Q: What does DFT (LDA) give for the point defect Vac$_{As}^{0}$ (next to 4 In) in InGa$_{2}$PAs$_{2}$ [No. 156] (36-atom supercell, referenced to the pure elements) (remark: doubtful: it includes the strain energy of another functional's geometry)?
A: The defect formation energy is 1.93 eV.

Task: estimate the DFT (PBEsol) result for the point defect La$_{Ga}^{0}$ (site 2 of 3) in La$_{2}$Ir$_{3}$AgGa$_{4}$ [No. 115] (30-atom supercell, referenced to the pure elements).
Answer: defect formation energy 0.79 eV

Task: estimate the DFT (r2SCAN) result for a neutral Nb vacancy in NbWGe2Si2 [P4mm] (24-atom cell, from the pure elements).
Answer: defect formation energy 4.25 eV

Task: estimate the hybrid DFT (HSE06) result for a neutral S interstitial in Zn6S2SeTe3 [Cm] (36-atom cell, from the pure elements).
Answer: defect formation energy 0.85 eV

Q: What does DFT (r2SCAN) give for the point defect O$_{i}^{0}$ in TiW$_{2}$ [No. 139] (27-atom supercell, W-rich conditions)?
A: The defect formation energy is -2.22 eV.

Q: What does optB88-vdW give for the point defect Vac$_{O}^{0}$ (next to 3 Mg and 1 Sn) in Mg$_{3}$ZnSn$_{2}$O$_{8}$ [No. 44] (28-atom supercell, referenced to the pure elements) (remark: doubtful: it includes the strain energy of another functional's geometry)?
A: The defect formation energy is 5.06 eV.

Task: estimate the vdW-DF2 result for the point defect Mg$_{In}^{0}$ in Mg$_{2}$NbIn [No. 123] (32-atom supercell, referenced to the pure elements).
Answer: defect formation energy 0.16 eV

Task: estimate the r²SCAN+SOC result for the point defect Vac$_{Zn}^{0}$ in ZnGaBi [No. 216] (24-atom supercell, referenced to the pure elements) (remark: doubtful).
Answer: defect formation energy -0.22 eV

Task: estimate the DFT (r2SCAN) result for a neutral Sb-on-In antisite (site 3 of 5) in In5Ga2As2Sb5 [R3m] (42-atom cell, from the pure elements).
Answer: defect formation energy 1.77 eV

Task: estimate the DFT (PBEsol) result for the point defect P$_{Ga}^{0}$ (site 3 of 3) in InGa$_{5}$P$_{6}$ [No. 25] (24-atom supercell, referenced to the pure elements).
Answer: defect formation energy 2.57 eV

Task: estimate the optB86b-vdW result for the point defect Vac$_{Hf}^{0}$ (site 1 of 2) in Hf$_{4}$InTe$_{8}$ [No. 166] (26-atom supercell, referenced to the pure elements) (remark: doubtful: it includes the strain energy of another functional's geometry).
Answer: defect formation energy 2.38 eV

Task: estimate the DFT (r2SCAN) result for the point defect Vac$_{Ba}^{0}$ (12-fold site) in Ba$_{3}$Rh$_{2}$O$_{7}$ [No. 139] (24-atom supercell, referenced to the pure elements).
Answer: defect formation energy 7.73 eV

Task: estimate the DFT (PBEsol) result for the point defect Vac$_{S}^{0}$ in Pd$_{2}$AgS$_{3}$ [No. 164] (36-atom supercell, referenced to the pure elements).
Answer: defect formation energy 1.54 eV

Q: What does hybrid DFT (HSE06) give for the point defect Vac$_{Al}^{0}$ (next to 8 Ag and 4 Al) in Ag$_{6}$Al$_{5}$ [No. 8] (33-atom supercell, Al-rich conditions) (remark: doubtful: it includes the strain energy of another functional's geometry)?
A: The defect formation energy is 0.54 eV.

Q: What does DFT (r2SCAN) give for the point defect Ti$_{Sr}^{0}$ (site 2 of 4) in Ba$_{3}$Sr$_{5}$Ti$_{8}$O$_{24}$ [No. 123] (40-atom supercell, referenced to the pure elements) (remark: doubtful: the cell's symmetry or starting geometry may have kept it from a lower structure)?
A: The defect formation energy is 4.28 eV.

Q: What does DFT (r2SCAN) give for the point defect Vac$_{Ge}^{0}$ (site 3 of 10) in SnGe$_{5}$ [No. 156] (48-atom supercell, Sn-rich conditions) (remark: doubtful: a label or description may not fit the structure that was computed)?
A: The defect formation energy is 1.52 eV.

Q: What does MS-PBEl give for a neutral Ir vacancy in Ti2Ir [I4/mmm] (27-atom cell, Ir-rich) (remark: doubtful: it includes the strain energy of another functional's geometry)?
A: The defect formation energy is 2.94 eV.

Task: estimate the OFR2 result for the point defect Vac$_{Au}^{0}$ (next to 6 Au and 8 Zn) in NiAu$_{4}$Zn$_{3}$ [No. 123] (32-atom supercell, referenced to the pure elements) (remark: doubtful: it includes the strain energy of another functional's geometry).
Answer: defect formation energy 0.63 eV

Task: estimate the DFT (PBEsol) result for the point defect Vac$_{Hg}^{0}$ in HgRhF$_{6}$ [No. 148] (32-atom supercell, referenced to the pure elements).
Answer: defect formation energy 2.34 eV

Q: What does hybrid DFT (HSE06) give for the point defect Nb$_{Ti}^{0}$ (site 3 of 3) in NbTi$_{3}$O$_{8}$ [No. 25] (24-atom supercell, referenced to the pure elements) (remark: doubtful: it includes the strain energy of another functional's geometry)?
A: The defect formation energy is 2.41 eV.

Q: What does DFT (r2SCAN) give for the point defect Vac$_{Pd}^{0}$ in Pd$_{2}$ZnIn [No. 225] (32-atom supercell, referenced to the pure elements)?
A: The defect formation energy is 0.96 eV.

Q: What does r²SCAN+D3(BJ)-ATM give for the point defect Vac$_{Y}^{0}$ in Mg$_{2}$YBiO$_{6}$ [No. 146] (40-atom supercell, referenced to the pure elements)?
A: The defect formation energy is 14.31 eV.

Q: What does DFT (PBEsol) give for a neutral Au vacancy in LaAuS2 [Pmma] (32-atom cell, from the pure elements)?
A: The defect formation energy is 1.09 eV.

Task: estimate the hybrid DFT (HSE06) result for the point defect Vac$_{In}^{0}$ (next to 2 As and 2 N) in In$_{2}$Al$_{2}$NAs$_{3}$ [No. 38] (32-atom supercell, referenced to the pure elements) (remark: doubtful: it includes the strain energy of another functional's geometry).
Answer: defect formation energy 2.53 eV

Q: What does r²SCAN+D3(BJ)-ATM give for the point defect Vac$_{P}^{0}$ in Mo$_{2}$AsP [No. 187] (36-atom supercell, referenced to the pure elements)?
A: The defect formation energy is 3.91 eV.

Q: What does HSE06+D3(BJ) give for the point defect Mo$_{W}^{0}$ (site 2 of 2) in TaW$_{2}$MoS$_{8}$ [No. 8] (24-atom supercell, referenced to the pure elements) (remark: doubtful: it includes the strain energy of another functional's geometry)?
A: The defect formation energy is -0.15 eV.

Q: What does DFT (LDA) give for the point defect Vac$_{H}^{0}$ (site 3 of 3) in LiH$_{3}$NI [No. 4] (24-atom supercell, referenced to the pure elements) (remark: doubtful: it includes the strain energy of another functional's geometry)?
A: The defect formation energy is 3.08 eV.

Task: estimate the hybrid DFT (HSE06) result for the point defect Sn$_{Al}^{0}$ in Hf$_{5}$AlSn$_{2}$ [No. 15] (32-atom supercell, referenced to the pure elements) (remark: doubtful: it includes the strain energy of another functional's geometry).
Answer: defect formation energy -0.11 eV

Task: estimate the DFT (r2SCAN) result for a neutral Pt vacancy (site 2 of 4) in Hf2Pt9Bi [P4/mmm] (24-atom cell, from the pure elements).
Answer: defect formation energy 2.03 eV

Q: What does PET-OMat-S (machine-learned potential) give for the point defect C$_{i}^{0}$ in HfTaPd$_{6}$ [No. 194] (32-atom supercell, referenced to the pure elements)?
A: The defect formation energy is 1.86 eV.

Task: estimate the DFT (r2SCAN) result for the point defect Mn$_{Ca}^{0}$ in a sheet of Ca$_{2}$MnBr$_{6}$ (27-atom supercell, referenced to the pure elements).
Answer: defect formation energy 3.24 eV

Task: estimate the DFT (PBEsol) result for the point defect Vac$_{Pd}^{0}$ (site 2 of 5) in ZrPd$_{14}$In [No. 123] (32-atom supercell, referenced to the pure elements).
Answer: defect formation energy 1.31 eV